Simulation summary

BeCd2O3(110) surface (space group Cmc21, No. 36), 5.0 Å film / HSE06 hybrid DFT / ionisation energy: 6.10 eV
Hf4CuZn (space group P4/mmm, No. 123) / r2SCAN meta-GGA / calculated bandgap energy: 0.00 eV
CsKNaP(10-10) surface (space group P-3m1, No. 164), 4.5 Å film / r2SCAN meta-GGA / ionisation energy: 1.63 eV
SnSi3CGe3 (space group Pmm2, No. 25), Ge_Sn[0] center, 32-atom cell / HISS / density of states N(E) averaged over approximately E_F ± 0.4 eV: 0.071 states/eV per atom
CaV2O6 (space group C2/m, No. 12), Cd_V center, 1 in 6 / r2SCAN meta-GGA / substitutional energy: 11.21 eV
ScAl2Si2(0001) surface (space group P-3m1, No. 164), 12.3 Å film / rev-vdW-DF2 (remark: doubtful: it includes the strain energy of another functional's geometry) / specific surface energy: 1.08 J m-2
LiH2N (space group C2/c, No. 15), 2D sheet, 3 layers / HISS / ionisation energy: 5.72 eV
Ag3Al(100) surface (space group C2/m, No. 12), 8.0 Å film / HSE06 hybrid DFT / work function φ: 4.19 eV
ZrFe10Si2 (space group C2/m, No. 12), Fe_Si[0] center, 26-atom cell / r2SCAN meta-GGA / density of states N(E) averaged over approximately E_F ± 0.4 eV: 0.554 states/eV per atom / DOS spin polarization near E_F: -23.35 % / total spin magnetic moment of the cell: 50 μ_B / maximum local spin moment: 2.880 μ_B
AgAl3(010) surface (space group Pmmn, No. 59), 6.0 Å film / PET-MAD-S 1.6 (machine-learned potential) / specific surface energy: 1.12 J m-2
TiRh3(111) surface (space group Pm-3m, No. 221), 6.6 Å film / HSEsol / density of states N(E) averaged over approximately E_F ± 0.2 eV: 0.643 states/eV per atom
TaV2Co5(100) surface (space group I4/mmm, No. 139), 5.4 Å film / DFT (PBEsol) / specific surface energy: 3.21 J m-2
Hf3MnN(110) surface (space group Cmcm, No. 63), 6.2 Å film / HSE06 hybrid DFT / calculated bandgap energy: 0.00 eV
ZrTi2Sn2Se10, 2D sheet / r2SCAN+rVV10 / calculated largest E_g near the Fermi energy: 0.474 eV / calculated energy separation between the highest filled and lowest empty states: 0.474 eV
Ti2Ge (space group I4/mcm, No. 140), In_Ge center, 1 in 8 / DFT (PBEsol) / density of states N(E) averaged over approximately E_F ± 0.4 eV: 0.755 states/eV per atom
In3GaAs3Sb (space group Pmm2, No. 25), V_Sb[0] center, 32-atom cell / BLYP (remark: doubtful: the moment doesn't fit the electron count, so bands are partly filled on this k-mesh) / total spin magnetic moment of the cell: 0.647 μ_B / maximum local spin moment: 0.122 μ_B
InGaAlP3 (space group Cmc21, No. 36) / HISS / calculated bandgap energy: 2.56 eV
In4GaP5(100) surface (space group I-4, No. 82), 9.1 Å film / HSE03 / calculated bandgap energy: 1.50 eV; vs measured: bulk Ga0.2In0.8P (alloy, F-43m): band gap 1.54 eV (single crystal, 300 K, direct, absorption)
Ba3SrTa2O9 (space group P-3m1, No. 164), Ni_Ta center, 1 in 4 / r2SCAN+rVV10 / total spin magnetic moment of the cell: 1 μ_B / maximum local spin moment: 0.223 μ_B
Pt2NiCu5 (space group Pmmm, No. 47) / HSE06 hybrid DFT / density of states N(E) averaged over approximately E_F ± 0.4 eV: 0.372 states/eV per atom
TaMo3(100) surface (space group C2/m, No. 12), 6.3 Å film / HSE06 hybrid DFT (remark: doubtful: it includes the strain energy of another functional's geometry) / specific surface energy: 3.70 J m-2
Ti13Co2 (space group P-1, No. 2), Ti_Co[0] center, 30-atom cell / HSE06 hybrid DFT / density of states N(E) averaged over approximately E_F ± 0.4 eV: 0.726 states/eV per atom
Y4BSe2S (space group Cmmm) / r2SCAN meta-GGA / average distance from S to its 6 nearest neighbors: 2.990 Å
orthorhombic WP, Ag_W center, 1 in 16 / OFR2 / density of states N(E) averaged over approximately E_F ± 0.4 eV: 0.472 states/eV per atom